Calculated properties

MnFeSi [Pnma, #62] / DFT-r2SCAN / electron occupation of the 3d subshell per manganese atom 5.8 / occupied Mn 3d band centre relative to E$_{F}$ -2.73 eV / electron occupation of the 3d subshell per iron atom 6.9 / occupied Fe 3d band centre relative to E$_{F}$ -2.68 eV / electron occupation of the 3p subshell per silicon atom 3.2 / occupied Si 3p band centre relative to E$_{F}$ -4.43 eV
Y$_{2}$Pt$_{4}$Ga$_{3}$Ge [P$\bar{4}$m2, #115] / DFT-r2SCAN / elastic stiffness constant C$_{11}$ 193 GPa / elastic stiffness constant C$_{12}$ 109 GPa / elastic stiffness constant C$_{13}$ 132 GPa / elastic stiffness constant C$_{33}$ 200 GPa / elastic stiffness constant C$_{44}$ 53.3 GPa / elastic stiffness constant C$_{66}$ 48.5 GPa
ScCuZn [Amm2] / DFT-r2SCAN / ε$_{2}$^inter(0.5 eV) 89 / ε$_{2}$^inter(0.75 eV) 60 / ε$_{2}$^inter(1 eV) 42 / ε$_{2}$^inter(1.25 eV) 30 / ε$_{2}$^inter(1.5 eV) 24 / ε$_{2}$^inter(2 eV) 13
TiTa$_{2}$Nb$_{5}$ [I4/mmm, #139] / DFT-r2SCAN / formation energy per atom 0.03 eV/atom
LiInUCl6 [P-31c] / r2SCAN+U / shortest Li–Cl bond length 2.60 Å / shortest U–Cl bond length 2.64 Å / shortest In–Cl bond length 3.18 Å
Mg$_{5}$Si$_{3}$ [I4/mcm, #140] / DFT-r2SCAN / ε$_{2}$^inter(0.5 eV) 36 / ε$_{2}$^inter(0.75 eV) 34 / ε$_{2}$^inter(1 eV) 17 / ε$_{2}$^inter(1.25 eV) 15 / ε$_{2}$^inter(1.5 eV) 20 / ε$_{2}$^inter(2 eV) 29
CaSc$_{2}$Se$_{4}$ [Cmcm, #63] / DFT-r2SCAN / bulk modulus divided by modulus of rigidity 1.86 / longitudinal sound velocity 5.01 km s⁻¹ / sound velocity v$_{T}$ (shear mode) 2.80 km s⁻¹ / mean sound speed 3.12 km s⁻¹ / Debye temperature 323 K / κ$_{min}$ 0.71 W m-1 K-1
Zn$_{2}$Ti$_{3}$O$_{8}$ [R$\bar{3}$m, #166] / DFT-r2SCAN / formation energy per atom -2.73 eV/atom
Rb3Bi2Br9 [P21/c] / r2SCAN+rVV10 / formation energy per atom -1.37 eV/atom
NaLiLa2Ti4O12 [P1] / r2SCAN shifted to the HSE06 gap / photon energy hν at the 1 per micron onset of direct absorption 4.17 eV / theoretical absorption onset energy minus bandgap 0.32 eV / photon energy hν at the 10 per micron onset of direct absorption 4.50 eV / direct absorption coefficient at 589 nm 0.00 per μm / ideal solar cell efficiency for a 0.5 μm thick absorber with direct absorption only 0.0 %
NbPd$_{7}$ [I4/mmm, #139] / DFT-r2SCAN / C$_{abs}$/V of a small sphere in water (400–700 nm) 11 μm²/μm³ / C$_{abs}$/V of a small sphere in water (700–1350 nm) 2.6 μm²/μm³
Sc$_{6}$Au$_{5}$In [Immm, #71] / DFT-r2SCAN / electron occupation of the 3d subshell per scandium atom 1.8 / occupied Sc 3d band centre relative to E$_{F}$ -2.35 eV / electron occupation of the 5d subshell per gold atom 9.6 / occupied Au 5d band centre relative to E$_{F}$ -5.22 eV / electron occupation of the 5s subshell per indium atom 1.3 / occupied In 5s band centre relative to E$_{F}$ -6.15 eV
Rb3CeAc2Te6 [C2/m] / r2SCAN+rVV10 / magnetic moment per atom 0.08 Bohr magnetons per atom
La8Al2Ge [C2/m] / DFT-r2SCAN / shortest La–Ge bond length 3.05 Å / shortest La–Al bond length 3.27 Å
Ba$_{3}$Fe$_{2}$WO$_{9}$ [P$\bar{3}$m1, #164] / r2SCAN+U / electron occupation of the 5p subshell per barium atom 5.9 / DOS-weighted average of E − E$_{VBM}$ over occupied Ba 5p states -10.23 eV / electron occupation of the 3d subshell per iron atom 5.7 / DOS-weighted average of E − E$_{VBM}$ over occupied Fe 3d states -5.14 eV / electron occupation of the 5d subshell per tungsten atom 3.1 / DOS-weighted average of E − E$_{VBM}$ over occupied W 5d states -4.10 eV
AgP$_{10}$ [P$\bar{1}$, #2] / r2SCAN+rVV10 / elastic stiffness constant C$_{24}$ -24.1 GPa / elastic stiffness constant C$_{25}$ 1.7 GPa / elastic stiffness constant C$_{26}$ -5.8 GPa / elastic stiffness constant C$_{34}$ -40.0 GPa / elastic stiffness constant C$_{35}$ -3.0 GPa / elastic stiffness constant C$_{36}$ -2.5 GPa
Gd$_{5}$Ge$_{3}$C [P6$_{3}$/mcm, #193] / DFT-r2SCAN / mean Gd Bader volume 18.9 Å^3 / mean Ge Bader volume 32.6 Å^3 / mean C Bader volume 17.2 Å^3
Mn$_{12}$P$_{7}$ [P$\bar{6}$, #174] / DFT-r2SCAN / largest magnetic moment from the spin density integrated over an atomic sphere 3.22 Bohr magnetons
La$_{2}$PtAu$_{3}$ [Pmm2, #25] / DFT-r2SCAN / 5d-projected local density of states at the Fermi level per eV per lanthanum atom 0.91 / 4f-projected local density of states at the Fermi level per eV per lanthanum atom 0.11 / 5d-projected local density of states at the Fermi level per eV per platinum atom 0.16 / 5d-projected local density of states at the Fermi level per eV per gold atom 0.057
Cr$_{3}$RuRh$_{6}$ [P2$_{1}$/m, #11] / DFT-r2SCAN / electron occupation of the 3d subshell per chromium atom 4.9 / occupied Cr 3d band centre relative to E$_{F}$ -2.21 eV / electron occupation of the 4d subshell per ruthenium atom 7.2 / occupied Ru 4d band centre relative to E$_{F}$ -3.21 eV / electron occupation of the 4d subshell per rhodium atom 8.2 / occupied Rh 4d band centre relative to E$_{F}$ -3.17 eV
NpFe4Al8 [I4/mmm] / DFT-r2SCAN / unscreened Drude plasma energy 2.45 eV / lowest plasmon frequency 17.20 eV / solar absorptance α$_{s}$ (opaque) 44 % / visible light transmittance of a 10 nm film 21 % / hyperbolic window width 0.00 eV / interband ε$_{2}$ averaged over 800–2500 nm 38
Y$_{2}$CuO$_{4}$ [I4/mmm, #139] / DFT-r2SCAN / shortest Cu–O bond length 1.92 Å / shortest Y–O bond length 2.24 Å
Sn$_{4}$OF$_{6}$ [P2$_{1}$2$_{1}$2$_{1}$, #19] / DFT-r2SCAN / DOS effective mass m$_{d}$* of the conduction band 3.0 m_e / effective density of states at the conduction band edge at 300 K 1.3e+20 per cm³ / spacing of the two lowest CBs 0.00 eV / hole mass 1.9 m_e / valence band DOS mass 3.3 m_e / effective density of states in the valence band at 300 K 1.5e+20 per cm³
RbZnMnCl$_{5}$ [C2/c, #15] / r2SCAN+U+rVV10 / theoretical lowest direct bandgap 4.33 eV
RbAl$_{2}$F$_{7}$ [P2/m, #10] / DFT-r2SCAN / magnitude of the Al quadrupole coupling constant 6.25 MHz / highest-frequency Al NQR line 1.86 MHz
Y$_{4}$Te$_{3}$Se$_{2}$S$_{2}$ [C2/m, #12] / r2SCAN + SOC / spin-orbit-induced spin splitting in the valence band 0.00 meV / valence-band linear Rashba/Dresselhaus spin-splitting coefficient 0.00 eV Å / conduction band spin-splitting energy 0.00 meV / conduction-band spin-splitting coefficient α 0.00 eV Å
C$_{13}$H$_{9}$Cl$_{2}$N$_{5}$O$_{2}$S [P$\bar{1}$, #2] / r2SCAN+rVV10 / conduction-band effective mass 8.80 m_e
CaPd$_{4}$Sn$_{12}$ [Im$\bar{3}$, #204] / DFT-r2SCAN / C$_{abs}$/V of a small sphere in water (400–700 nm) 13 μm²/μm³ / C$_{abs}$/V of a small sphere in water (700–1350 nm) 3.6 μm²/μm³
Ba$_{2}$ZnCl$_{6}$ [P2$_{1}$/c, #14] / r2SCAN+rVV10 / mean Ba Bader volume 25.7 Å^3 / mean Zn Bader volume 10.3 Å^3 / mean Cl Bader volume 30.1 Å^3
Ni$_{2}$AsSe$_{3}$ [P$\bar{3}$m1, #164] / r2SCAN+rVV10 / ρλ along the worst axis 21.1 ×10⁻¹⁶ Ω m²
K$_{3}$TlF$_{4}$ [I4/mmm, #139] / r2SCAN shifted to the HSE06 gap / photon energy hν at the 1 per micron onset of direct absorption 5.38 eV / theoretical absorption onset energy minus bandgap 0.23 eV / photon energy hν at the 10 per micron onset of direct absorption 5.46 eV / direct absorption coefficient at 589 nm 0.00 per μm / ideal solar cell efficiency for a 0.5 μm thick absorber with direct absorption only 0.0 %
RbTlSe$_{2}$ [I4/mcm, #140] / r2SCAN+rVV10 / theoretical SOC-corrected minimum direct gap 1.40 eV